First-principles data

compound	system	functional	remark	ferroelectric switching barrier [meV per formula unit]
magnesium- and silicon-codoped wurtzite AlN, with 16.7% and 16.7% of cation sites occupied, respectively	(0001)-oriented film at +3% epitaxial strain, biaxial, one Al$_{32}$Mg$_8$Si$_8$N$_{48}$ special quasirandom structure, uniform switching through the hexagonal layered (h-BN-type) phase	HSE06 on r²SCAN+rVV10 geometries	not checked against measurements	236.5
polar o-Hf$_{0.5}$Zr$_{0.5}$O$_2$ with 12.5% of the cations replaced by Ga and 3.12% of the O sites left vacant as compensation	(111) epitaxial film, biaxial strain of 0%, alloy modelled by one Hf$_{14}$Zr$_{14}$Ga$_4$O$_{62}$ SQS, spatially uniform switching by oxygen transit through the metal planes, via Pbcm	HSE06 on r²SCAN+rVV10 geometries	not checked against measurements; includes an atom's hop to another site	163.0
polar orthorhombic (Pca21) Hf0.5Zr0.5O2 with Zn on 6.25% of the cation sites and W on 6.25% of the cation sites	stress-free, one quasi-random Hf14Zr14Zn2W2O64 cell, uniform polarization reversal with the polar and spacer layers swapping roles	r²SCAN+rVV10	not checked against measurements; another path to the same state is lower	71.9
wurtzite-type AlN containing 4.17 at.% substitutional arsenic on an anion basis	free of stress, Al$_{48}$N$_{46}$As$_2$ per cell, easiest unconstrained route found for 180° polarization switching in 48 formula units	HSE06 on r²SCAN+rVV10 geometries	not checked against measurements	92.8